{"formula": "ScMg3B8", "sg": "P6/mmm", "xc": "r2SCAN", "ρ [g/cm3]": 2.93, "signed distance to the hull of all other phases (positive above) [meV per atom]": -14, "cohesive energy per atom [eV/atom]": 5.27, "N(EF) [per eV per atom]": 0.15}
{"formula": "Tl2PbVO4", "sg": "P21/m, monoclinic", "xc": "r2SCAN+U", "ρ [g/cm3]": 6.90, "signed distance to the hull of all other phases (positive above) [meV per atom]": 95}
{"formula": "TiNbB2", "sg": "Amm2, orthorhombic", "xc": "r2SCAN", "ρ [g/cm3]": 6.13, "signed distance to the hull of all other phases (positive above) [meV per atom]": -1, "cohesive energy per atom [eV/atom]": 6.75, "N(EF) [per eV per atom]": 0.40}
{"formula": "HfTi2VCN3", "sg": "P4/mmm, tetragonal", "xc": "r2SCAN", "ρ [g/cm3]": 7.78, "signed distance to the hull of all other phases (positive above) [meV per atom]": 61, "cohesive energy per atom [eV/atom]": 6.85, "N(EF) [per eV per atom]": 0.36}
{"formula": "(NO)(PF6) (nitrosonium hexafluorophosphate)", "sg": "P213, cubic", "xc": "r2SCAN+rVV10", "ρ [g/cm3]": 2.67, "signed distance to the hull of all other phases (positive above) [meV per atom]": 15, "cohesive energy per atom [eV/atom]": 3.96}
{"formula": "LiSiAsO5", "sg": "P-1", "xc": "r2SCAN", "ρ [g/cm3]": 3.99, "signed distance to the hull of all other phases (positive above) [meV per atom]": 146, "cohesive energy per atom [eV/atom]": 4.97}
{"formula": "YThO2N", "sg": "P3m1", "xc": "r2SCAN", "ρ [g/cm3]": 8.18, "signed distance to the hull of all other phases (positive above) [meV per atom]": 156, "cohesive energy per atom [eV/atom]": 7.25}
{"formula": "Mg4Ge", "sg": "P4/nmm, tetragonal", "xc": "vdW-DF-cx", "ρ [g/cm3]": 2.51, "N(EF) [per eV per atom]": 0.314}
{"formula": "MoB4", "sg": "R-3m", "xc": "r2SCAN+rVV10", "ρ [g/cm3]": 5.62, "signed distance to the hull of all other phases (positive above) [meV per atom]": 47, "cohesive energy per atom [eV/atom]": 6.47, "N(EF) [per eV per atom]": 0.16, "experiment": "MoB4 (P63/mmc): density = 6.176 g/cm³"}
{"formula": "Hf2RhPt", "sg": "Cmcm", "xc": "r2SCAN", "ρ [g/cm3]": 15.06, "signed distance to the hull of all other phases (positive above) [meV per atom]": 23, "cohesive energy per atom [eV/atom]": 7.06, "N(EF) [per eV per atom]": 0.43}
{"formula": "HfSnGeO6", "sg": "P42nm", "xc": "r2SCAN", "ρ [g/cm3]": 7.61, "signed distance to the hull of all other phases (positive above) [meV per atom]": 78, "cohesive energy per atom [eV/atom]": 5.82}
{"formula": "NbO2 (niobium dioxide)", "sg": "P21/c, monoclinic", "xc": "optB86b-vdW", "ρ [g/cm3]": 5.84, "signed distance to the hull of all other phases (positive above) [meV per atom]": 15, "N(EF) [per eV per atom]": 0.45, "experiment": "NbO2 (I41/a): density = 5.9 g/cm³ (X-ray)"}
{"formula": "CsIn2SbAs", "sg": "Pmmn, orthorhombic", "xc": "PBEsol", "ρ [g/cm3]": 5.59, "signed distance to the hull of all other phases (positive above) [meV per atom]": 27, "N(EF) [per eV per atom]": 0.17}
{"formula": "CaCdHf2O6", "sg": "R3, rhombohedral", "xc": "r2SCAN", "ρ [g/cm3]": 7.54, "signed distance to the hull of all other phases (positive above) [meV per atom]": 24, "cohesive energy per atom [eV/atom]": 6.49}
{"formula": "Mg13GeO12", "sg": "R-3m, rhombohedral", "xc": "PBEsol", "ρ [g/cm3]": 3.70, "signed distance to the hull of all other phases (positive above) [meV per atom]": 28, "N(EF) [per eV per atom]": 0.02}
{"formula": "Ca2Y3Zn2N5", "sg": "I4/mmm, tetragonal", "xc": "r2SCAN", "ρ [g/cm3]": 5.03, "signed distance to the hull of all other phases (positive above) [meV per atom]": 77, "cohesive energy per atom [eV/atom]": 4.89, "N(EF) [per eV per atom]": 0.27}
{"formula": "K3AgWMo3O12", "sg": "R-3m, rhombohedral", "xc": "r2SCAN", "ρ [g/cm3]": 6.16, "signed distance to the hull of all other phases (positive above) [meV per atom]": 62, "cohesive energy per atom [eV/atom]": 5.29, "N(EF) [per eV per atom]": 0.25}
{"formula": "RbCuTeS3", "sg": "P21/c, monoclinic", "xc": "r2SCAN+rVV10", "ρ [g/cm3]": 4.13, "signed distance to the hull of all other phases (positive above) [meV per atom]": 7, "cohesive energy per atom [eV/atom]": 3.32}
{"formula": "α-ferrous orthosilicate", "xc": "r2SCAN+U", "ρ [g/cm3]": 4.37, "signed distance to the hull of all other phases (positive above) [meV per atom]": -21, "experiment": "density = 4.3928 g/cm³ (fayalite (olivine type), 298 K, X-ray density, X-ray diffraction)"}
{"formula": "Mg5Al6O14", "sg": "P-1, triclinic", "xc": "r2SCAN", "ρ [g/cm3]": 3.61, "signed distance to the hull of all other phases (positive above) [meV per atom]": 50, "cohesive energy per atom [eV/atom]": 5.95}
{"formula": "Mg2HfZr3N6", "sg": "C2/m, monoclinic", "xc": "r2SCAN", "ρ [g/cm3]": 7.03, "cohesive energy per atom [eV/atom]": 6.36, "N(EF) [per eV per atom]": 0.225}
{"formula": "Ra2CuO3", "sg": "Immm, orthorhombic", "xc": "r2SCAN+U", "ρ [g/cm3]": 8.45, "signed distance to the hull of all other phases (positive above) [meV per atom]": -14}
{"formula": "chalcopyrite AgFeSe2", "sg": "I-42d", "xc": "r2SCAN", "ρ [g/cm3]": 5.56, "signed distance to the hull of all other phases (positive above) [meV per atom]": 9, "cohesive energy per atom [eV/atom]": 3.47}
{"formula": "BaZn2O3", "sg": "Immm", "xc": "r2SCAN", "ρ [g/cm3]": 6.59, "signed distance to the hull of all other phases (positive above) [meV per atom]": 23, "cohesive energy per atom [eV/atom]": 4.28}
{"formula": "Sc6C2O2N", "sg": "P-3m1, trigonal", "xc": "r2SCAN", "ρ [g/cm3]": 3.90, "signed distance to the hull of all other phases (positive above) [meV per atom]": 30, "cohesive energy per atom [eV/atom]": 6.47, "N(EF) [per eV per atom]": 0.30}
{"formula": "BeP2 (beryllium diphosphide)", "sg": "I41/amd, tetragonal", "xc": "r2SCAN", "ρ [g/cm3]": 2.51, "cohesive energy per atom [eV/atom]": 3.86, "N(EF) [per eV per atom]": 0.009, "experiment": "BeP2 (phase not stated): density = 2.49 g/cm³"}
{"formula": "MoO(OH)", "sg": "I4/m, tetragonal", "xc": "r2SCAN+U", "ρ [g/cm3]": 4.49, "signed distance to the hull of all other phases (positive above) [meV per atom]": 85}
{"formula": "Ta", "sg": "Pm-3n", "xc": "r2SCAN", "ρ [g/cm3]": 16.24, "cohesive energy per atom [eV/atom]": 7.94, "N(EF) [per eV per atom]": 0.479, "experiment": "Ta (Im-3m): cohesive energy = 782 kJ/mol, or 8.105 eV per atom (atomisation enthalpy); Ta (bcc, Im-3m): density = 16.7 g/cm³ (293 K)"}
{"formula": "HfN (hafnium mononitride)", "sg": "P63/mmc, hexagonal", "xc": "PBEsol", "ρ [g/cm3]": 14.01, "signed distance to the hull of all other phases (positive above) [meV per atom]": 17, "N(EF) [per eV per atom]": 0.22, "experiment": "HfN (fcc, Fm-3m): density = 13.84 g/cm³ (theoretical density)"}
{"formula": "Li2BeGeS4", "sg": "I-42m", "xc": "r2SCAN", "ρ [g/cm3]": 2.56, "signed distance to the hull of all other phases (positive above) [meV per atom]": 43, "cohesive energy per atom [eV/atom]": 3.88}
{"formula": "AlSiCN", "sg": "P3m1, trigonal", "xc": "r2SCAN+U", "ρ [g/cm3]": 3.24, "signed distance to the hull of all other phases (positive above) [meV per atom]": 38}
{"formula": "Sc2BiO", "sg": "P4/nmm, tetragonal", "xc": "r2SCAN", "ρ [g/cm3]": 6.97, "signed distance to the hull of all other phases (positive above) [meV per atom]": 52, "cohesive energy per atom [eV/atom]": 5.30, "N(EF) [per eV per atom]": 0.46}